Relaxed structures from a DFT study of Ru on Al's site in InAl3As4 (P-43m)

They can include metastable forms and reference structures, such as a clean host or a free molecule. Learned potentials proposed many of the starting structures, and made any amorphous part.

A periodic cell (Al17As24In6Ru, net moment 1 μB), relaxed in DD-RSH-CAM:
48
Lattice="-5.7807 -5.7807 5.7807 -5.7807 5.7807 5.7807 -5.7807 0 -11.5614" pbc="T T T"
As -7.294 -1.479 -10.033
As -10.061 -1.505 -7.261
As -7.357 1.589 -7.326
In -5.774 0.076 -5.853
Al -8.622 -2.869 -5.787
Al -8.719 2.912 -5.76
In -11.561 -5.702 -5.703
In -11.583 -0.061 -5.71
As -7.239 -1.465 -4.312
As -10.073 1.5 -4.265
As -9.989 -4.188 -4.215
As -13.096 -1.574 -4.169
Ru -11.566 -2.927 -2.882
Al -8.646 0.005 -2.922
Al -2.888 0.007 -2.886
Al -11.562 2.901 -2.886
Al -14.476 0.007 -2.848
As -10.025 -1.583 -1.603
As -7.242 -4.272 -1.507
As -4.267 -1.509 -1.506
As -13.049 1.503 -1.503
As -7.288 1.515 -1.52
As -10.044 4.296 -1.52
In -11.534 -0.062 -0.067
Al -8.643 -2.903 -0.016
In -5.796 -0.005 -0.01
Al -8.673 2.897 -0.008
As -10.04 -4.264 1.495
As -13.058 -1.502 1.49
As -7.292 -1.509 1.51
As -10.056 1.479 1.472
As -4.317 1.508 1.517
As -7.288 4.273 1.513
Al -11.552 -2.886 2.88
Al -5.787 -2.888 2.909
Al -14.409 0.014 2.894
Al -8.669 0.003 2.893
Al -2.93 0.014 2.898
Al -11.54 2.896 2.862
Al -5.802 2.894 2.928
As -7.3 -4.263 4.297
As -10.042 -1.511 4.278
As -7.287 1.477 4.319
As -4.322 4.312 4.32
Al -8.694 -2.902 5.81
In -11.54 -0.006 5.794
Al -8.665 2.899 5.8
As -10.051 1.514 7.308

A periodic cell (Al17As24In6Ru, charge +3), relaxed in DD-RSH-CAM with forces of up to 0.13 eV/Å left:
48
Lattice="-5.7807 -5.7807 5.7807 -5.7807 5.7807 5.7807 -5.7807 0 -11.5614" pbc="T T T"
As -7.259 1.624 -7.388
Al -8.683 -2.825 -5.822
In -11.525 -0.009 -5.767
In -5.707 -0.014 -5.757
Al -8.662 2.955 -5.743
As -7.301 -1.488 -4.288
As -10.049 1.526 -4.295
As -13.054 4.252 -4.275
As -10.097 -4.139 -4.16
As -13.05 -1.583 -4.176
Ru -11.57 -2.873 -2.882
Al -8.661 0.034 -2.933
Al -2.882 -0.019 -2.891
Al -11.561 2.877 -2.889
Al -5.79 2.895 -2.86
Al -14.468 0.029 -2.846
As -10.082 -1.574 -1.597
As -7.293 -4.25 -1.526
As -15.834 -1.498 -1.496
As -4.249 -1.527 -1.515
As -13.081 1.528 -1.488
As -7.284 1.488 -1.502
As -10.065 4.251 -1.504
Al -8.657 -2.919 0.006
In -11.604 -0.011 -0.017
In -5.767 -0.024 -0.02
In -0.067 -0.02 -0.031
Al -8.665 2.868 -0.005
As -10.06 -4.244 1.525
As -13.068 -1.475 1.539
As -7.286 -1.508 1.481
As -10.024 1.463 1.489
As -4.259 1.526 1.533
As -7.302 4.257 1.508
Al -2.879 -0.027 2.837
Al -5.772 -2.882 2.855
Al -8.676 -0.062 2.891
Al -14.465 -0.016 2.949
Al -11.539 2.875 2.859
Al -5.814 2.868 2.916
As -4.282 -1.479 4.249
As -7.279 -4.238 4.255
As -10.058 -1.517 4.295
As -7.331 1.462 4.293
Al -8.685 -2.92 5.768
In -11.574 -0.018 5.786
Al -8.679 2.865 5.795
As -10.062 1.483 7.286

A periodic cell (Al17As24In6Ru, charge -3, net moment 2 μB), relaxed in DD-RSH-CAM with forces of up to 0.16 eV/Å left:
48
Lattice="-5.7807 -5.7807 5.7807 -5.7807 5.7807 5.7807 -5.7807 0 -11.5614" pbc="T T T"
As -7.295 -1.491 -10.045
Al -8.691 -0.018 -8.603
As -7.324 1.487 -7.299
As -10.078 -1.549 -7.243
In -5.836 -0.008 -5.813
Al -8.678 2.836 -5.822
Al -8.675 -2.947 -5.738
In -11.595 -0.037 -5.727
As -7.288 -1.518 -4.252
As -10.063 1.498 -4.261
As -10.033 -4.278 -4.243
Ru -11.576 -2.892 -2.873
Al -5.786 -2.891 -2.876
Al -8.668 -0.002 -2.854
Al -2.893 0.027 -2.895
Al -11.571 2.875 -2.893
As -7.298 -4.282 -1.515
As -9.995 -1.51 -1.513
As -4.275 -1.495 -1.505
As -13.065 1.498 -1.515
As -7.262 1.538 -1.508
As -10.055 4.284 -1.521
In -11.529 -0.043 -0.052
Al -8.657 -2.846 -0.005
In -17.283 0.006 0.036
In -5.78 0.021 0.009
Al -8.673 2.912 -0.008
As -10.057 -4.284 1.47
As -13.055 -1.544 1.462
As -7.278 -1.486 1.534
As -10.075 1.525 1.492
As -4.265 1.5 1.515
As -7.28 4.292 1.501
Al -14.44 -0.021 2.823
Al -11.543 -2.886 2.861
Al -5.804 -2.896 2.921
Al -8.671 0.054 2.886
Al -5.779 2.884 2.878
As -10.058 -1.488 4.242
As -7.291 -4.291 4.307
As -7.267 1.52 4.285
As -4.28 4.265 4.252
Al -8.68 -2.855 5.787
In -11.557 0.021 5.761
Al -8.665 2.898 5.789
As -7.345 -1.512 7.293
As -10.081 1.535 7.289
Al -8.671 0.002 8.631

A periodic cell (Al17As24In6Ru, charge -1), relaxed in DD-RSH-CAM:
48
Lattice="-5.7807 -5.7807 5.7807 -5.7807 5.7807 5.7807 -5.7807 0 -11.5614" pbc="T T T"
As -7.301 -1.452 -10.026
As -10.071 -1.515 -7.261
As -7.44 1.62 -7.26
In -5.806 0.103 -5.873
Al -8.568 -2.877 -5.835
In -11.538 -5.682 -5.698
In -11.608 -0.095 -5.685
Al -8.779 2.903 -5.718
As -9.917 -4.163 -4.301
As -7.23 -1.461 -4.319
As -10.103 1.479 -4.234
As -13.006 -1.64 -4.107
Ru -11.559 -3.132 -2.883
Al -14.442 -0.043 -2.885
Al -8.68 -0.042 -2.901
Al -2.892 0.014 -2.89
Al -11.568 2.905 -2.889
As -10.111 -1.636 -1.669
As -7.242 -4.27 -1.51
As -4.27 -1.507 -1.506
As -13.029 1.478 -1.541
As -7.305 1.512 -1.536
As -10.046 4.324 -1.537
Al -8.683 -2.873 -0.066
In -11.515 -0.094 -0.098
In -5.807 0.004 -0.013
Al -8.686 2.909 -0.023
As -10.036 -4.262 1.476
As -13.058 -1.507 1.482
As -7.308 -1.514 1.494
As -10.062 1.477 1.459
As -4.319 1.512 1.513
As -7.291 4.279 1.505
Al -14.405 0.038 2.849
Al -11.552 -2.891 2.868
Al -5.799 -2.892 2.91
Al -8.672 0.011 2.89
Al -2.944 0.034 2.936
Al -11.541 2.895 2.853
Al -5.804 2.896 2.927
As -7.313 -4.261 4.306
As -10.037 -1.52 4.281
As -7.281 1.476 4.322
As -4.328 4.314 4.316
In -11.532 0.002 5.789
Al -8.658 2.906 5.805
Al -8.661 -2.868 5.85
As -10.042 1.513 7.317

A periodic cell (Al17As24In6Ru, charge -1, net moment 2 μB), relaxed in DD-RSH-CAM:
48
Lattice="-5.7807 -5.7807 5.7807 -5.7807 5.7807 5.7807 -5.7807 0 -11.5614" pbc="T T T"
As -7.278 -1.463 -10.031
Al -8.67 0.061 -8.644
As -10.026 -1.495 -7.281
As -7.341 1.611 -7.26
Al -8.606 -2.907 -5.825
In -5.81 0.062 -5.828
In -11.532 -5.718 -5.739
In -11.594 -0.076 -5.738
Al -8.739 2.876 -5.734
As -10.008 -4.169 -4.299
As -7.256 -1.498 -4.299
As -10.089 1.456 -4.241
Ru -11.567 -2.908 -2.889
Al -8.684 -0.061 -2.872
Al -2.892 -0.004 -2.89
Al -11.564 2.884 -2.891
Al -5.809 2.893 -2.92
As -7.264 -4.266 -1.493
As -10.011 -1.614 -1.49
As -4.269 -1.514 -1.495
As -13.036 1.458 -1.539
As -7.306 1.501 -1.525
As -10.065 4.314 -1.532
Al -8.63 -2.889 0.045
In -11.527 -0.072 -0.045
In -5.799 0 -0.008
Al -8.691 2.907 -0.028
As -10.055 -4.28 1.51
As -13.097 -1.492 1.499
As -7.263 -1.501 1.546
As -10.063 1.5 1.478
As -4.302 1.513 1.493
As -7.293 4.27 1.496
Al -5.757 -2.888 2.919
Al -8.673 0.021 2.891
Al -14.457 0.062 2.862
Al -11.553 2.892 2.88
Al -5.795 2.889 2.902
As -10.08 -1.504 4.235
As -7.291 -4.279 4.271
As -7.283 1.497 4.307
As -4.309 4.279 4.298
Al -8.715 -2.891 5.739
In -11.545 0 5.783
Al -8.655 2.906 5.813
As -7.334 -1.613 7.273
As -10.04 1.499 7.306
Al -8.661 -0.061 8.654

A periodic cell (Al17As24In6Ru, charge +1, net moment 2 μB), relaxed in DD-RSH-CAM:
48
Lattice="-5.7807 -5.7807 5.7807 -5.7807 5.7807 5.7807 -5.7807 0 -11.5614" pbc="T T T"
As -7.302 -1.493 -10.037
As -10.065 -1.513 -7.272
As -7.388 1.599 -7.347
In -5.737 0.083 -5.866
Al -8.61 -2.852 -5.809
In -11.602 -5.696 -5.699
In -11.569 -0.075 -5.711
Al -8.736 2.932 -5.75
As -7.232 -1.452 -4.336
As -10.079 1.496 -4.272
As -9.96 -4.177 -4.202
As -13.147 -1.588 -4.163
Ru -11.569 -2.924 -2.888
Al -8.625 0.024 -2.947
Al -2.89 -0.008 -2.89
Al -11.564 2.9 -2.892
Al -14.503 0.025 -2.833
As -9.982 -1.596 -1.619
As -7.229 -4.273 -1.517
As -4.268 -1.522 -1.515
As -13.048 1.5 -1.509
As -7.287 1.509 -1.52
As -10.041 4.282 -1.526
In -11.556 -0.075 -0.074
Al -8.619 -2.93 -0.005
In -5.793 -0.017 -0.021
Al -8.67 2.886 -0.009
As -10.038 -4.263 1.498
As -13.059 -1.511 1.494
As -7.291 -1.509 1.502
As -10.052 1.454 1.454
As -4.335 1.505 1.516
As -7.292 4.262 1.514
Al -11.533 2.89 2.84
Al -11.552 -2.895 2.885
Al -5.794 -2.893 2.895
Al -14.394 -0.003 2.915
Al -8.673 -0.014 2.889
Al -2.949 -0.002 2.867
Al -5.815 2.886 2.939
As -7.306 -4.261 4.284
As -10.052 -1.513 4.275
As -7.296 1.453 4.328
As -4.336 4.325 4.333
Al -8.725 -2.928 5.787
In -11.548 -0.017 5.795
Al -8.674 2.886 5.793
As -10.061 1.509 7.302

A periodic cell (Al17As24In6Ru, charge +1), relaxed in DD-RSH-CAM with forces of up to 0.10 eV/Å left:
48
Lattice="-5.7807 -5.7807 5.7807 -5.7807 5.7807 5.7807 -5.7807 0 -11.5614" pbc="T T T"
As -7.249 1.564 -7.33
As -10.074 4.286 -7.266
Al -8.676 -2.844 -5.788
In -11.559 -0.005 -5.776
In -5.74 0.005 -5.802
Al -8.672 2.936 -5.769
As -7.273 -1.493 -4.294
As -10.061 1.514 -4.293
As -10.107 -4.206 -4.218
As -13.023 -1.56 -4.202
Ru -11.569 -2.896 -2.883
Al -8.666 0.012 -2.942
Al -2.892 -0.005 -2.891
Al -11.564 2.9 -2.89
Al -5.782 2.889 -2.886
Al -14.458 0.009 -2.838
As -10.101 -1.563 -1.578
As -7.262 -4.272 -1.514
As -4.27 -1.511 -1.509
As -13.07 1.519 -1.487
As -7.292 1.487 -1.519
As -10.042 4.259 -1.506
Al -8.663 -2.926 -0.01
In -11.567 -0.005 -0.012
In -5.786 -0.014 -0.013
In -0.038 0.011 0.018
Al -8.655 2.876 -0.002
As -10.055 -4.271 1.505
As -13.066 -1.478 1.516
As -7.295 -1.516 1.489
As -10.04 1.484 1.489
As -4.302 1.508 1.514
As -7.29 4.273 1.508
Al -5.782 -2.895 2.885
Al -14.456 0.014 2.925
Al -8.672 -0.02 2.889
Al -2.89 0.011 2.855
Al -11.54 2.887 2.868
Al -5.806 2.887 2.912
As -7.291 -4.272 4.275
As -10.045 -1.518 4.289
As -4.279 -1.481 4.266
As -7.306 1.484 4.292
Al -8.679 -2.927 5.792
In -11.556 -0.014 5.787
Al -8.689 2.876 5.785
As -10.053 1.484 7.299
As -7.3 4.263 7.284

A periodic cell (Al17As24In6Ru, charge -2, net moment 1 μB), relaxed in DD-RSH-CAM:
48
Lattice="-5.7807 -5.7807 5.7807 -5.7807 5.7807 5.7807 -5.7807 0 -11.5614" pbc="T T T"
As -7.275 -1.433 -10.029
Al -8.682 0.074 -8.618
As -10.03 -1.496 -7.27
As -7.397 1.625 -7.223
Al -8.573 -2.914 -5.847
In -5.833 0.093 -5.826
In -11.499 -5.69 -5.735
In -11.616 -0.096 -5.712
Al -8.768 2.874 -5.703
As -9.953 -4.156 -4.331
As -7.261 -1.487 -4.292
As -13.021 -1.662 -4.203
As -10.105 1.455 -4.218
Ru -11.563 -3.107 -2.88
Al -5.781 -2.876 -2.893
Al -14.401 -0.081 -2.923
Al -2.89 0.017 -2.884
Al -11.559 2.901 -2.888
Al -5.803 2.897 -2.916
Al -8.718 -0.084 -2.845
As -10.101 -1.661 -1.56
As -13.009 1.457 -1.553
As -7.273 -4.253 -1.48
As -4.271 -1.494 -1.489
As -7.321 1.514 -1.526
As -10.059 4.346 -1.527
In -11.497 -0.09 -0.058
Al -8.667 -2.834 0.009
In -5.808 0.023 -0.001
Al -8.697 2.925 -0.02
As -10.043 -4.263 1.504
As -13.085 -1.494 1.499
As -7.267 -1.492 1.547
As -10.07 1.515 1.487
As -4.289 1.528 1.488
As -7.288 4.289 1.5
Al -14.439 0.076 2.839
Al -5.757 -2.884 2.927
Al -8.67 0.04 2.896
Al -5.784 2.899 2.902
As -10.07 -1.496 4.246
As -7.296 -4.264 4.287
As -7.271 1.51 4.31
As -4.3 4.285 4.294
Al -8.668 -2.835 5.784
In -11.532 0.022 5.786
Al -8.643 2.924 5.815
As -10.021 1.512 7.317

A periodic cell (Al17As24In6Ru, charge -2, net moment 3 μB), relaxed in DD-RSH-CAM:
48
Lattice="-5.7807 -5.7807 5.7807 -5.7807 5.7807 5.7807 -5.7807 0 -11.5614" pbc="T T T"
As -7.281 -1.482 -10.039
Al -8.682 -0.004 -8.608
As -7.326 1.505 -7.285
As -10.066 -1.528 -7.244
Al -8.657 -2.942 -5.758
In -5.835 0.015 -5.805
Al -8.683 2.838 -5.792
In -11.601 -0.027 -5.739
As -10.015 -4.275 -4.265
As -7.288 -1.507 -4.253
As -10.068 1.495 -4.255
Ru -11.562 -2.897 -2.886
Al -5.793 -2.883 -2.875
Al -2.889 0.016 -2.885
Al -11.562 2.882 -2.886
Al -8.673 0.001 -2.844
As -7.292 -4.277 -1.497
As -10.015 -1.512 -1.509
As -4.277 -1.496 -1.496
As -13.054 1.496 -1.515
As -7.265 1.542 -1.505
As -10.057 4.295 -1.514
Al -8.669 -2.844 0
In -17.282 0.016 0.03
In -11.516 -0.028 -0.038
In -5.789 0.014 0.012
Al -8.682 2.913 -0.006
As -10.049 -4.282 1.486
As -13.054 -1.525 1.471
As -7.281 -1.495 1.541
As -10.068 1.531 1.511
As -4.267 1.504 1.51
As -7.281 4.288 1.505
Al -14.438 -0.003 2.837
Al -11.55 -2.88 2.856
Al -5.792 -2.881 2.934
Al -8.671 0.038 2.896
Al -5.768 2.898 2.886
As -10.057 -1.499 4.249
As -7.293 -4.282 4.305
As -7.273 1.532 4.28
Al -8.669 -2.844 5.793
In -11.549 0.013 5.774
Al -8.658 2.913 5.799
As -7.322 -1.508 7.298
As -10.075 1.541 7.297
Al -8.666 0.001 8.634
As -10.05 -1.51 10.043
